Computed values

HSE06 predicts that intermetallic Mg4Al (Immm) has a density of states within about 0.2 eV of the Fermi level of 0.347 states/eV per atom.
B3PW91 predicts that MnS (Cmc21) has a largest spin moment on one atom of 4.279 μB. Experiment gives MnS (α, Fm-3m) an ordered moment of 5 μB (for Mn, 4.2 K).
M06 predicts that KSePTe (Cc) has a calculated band gap of 2.45 eV.
HSE06 predicts that SrMg2H6 (strontium magnesium hydride) (P4/mmm) (under an applied pressure of 4 GPa) has a calculated band gap of 3.73 eV.
r2SCAN gives CsLiAu2F8 (cesium lithium gold fluoride) (Imm2) a hole mass (harmonic mean over directions) of 2.259 m_e.
r2SCAN gives HfSnSi2O7 (C2) a mean distance from Si to its 4 nearest neighbours of 1.633 Å.
PBEsol gives LiTaRuGe (F-43m) a formation energy of -0.42 eV/atom.
r2SCAN+SOC predicts that intermetallic SrScAu2Ga2 (P-3m1) has a formation energy of -0.84 eV/atom.
LDA gives Pb2CdI6 (lead cadmium iodide) (P-31m) (under an applied pressure of 1.5 GPa) a volume of 34.7 Å³/atom.
vdW-DF2 predicts that W2O2I5Br3 (P1) has an energy of mixing from WOBr4 and WOI4 in the I4 structure of 0.473 meV/atom.
optB88-vdW gives intermetallic Cu2AuZn3 (P4/mmm) (lattice fixed to that of Pt2AuZn3) a density of states within about 0.2 eV of the Fermi level of 0.264 states/eV per atom.
HSE06 gives intermetallic Pd7Ni (Fm-3m) a magnetic moment of 0.48 μB/atom.
PBEsol predicts that intermetallic Rh5Ni (P4/mmm) (-2% axial strain in the [001] direction) has a lowest optical phonon at the zone centre (negative if imaginary) of 106.3 cm⁻¹.
LDA predicts that intermetallic BaCuNiGa (R3m) has a volume of 20.3 Å³/atom.
rev-vdW-DF2 gives InAlSn2 (P4/mmm) (remark: doubtful) a mean Fermi velocity of 10.48 10⁵ m/s.
r2SCAN gives intermetallic Mg4RhPd2Au (R-3m) (-2% axial strain in the [0001] direction) a lattice constant a of 4.491 Å, a lattice constant c of 21.48 Å, a density of 8.099 g/cm³, a mean distance to the nearest neighbour of 2.646 Å, a shortest distance from Rh to its first shell of neighbours of 2.622 Å and a longest distance from Rh to its first shell of neighbours of 2.724 Å.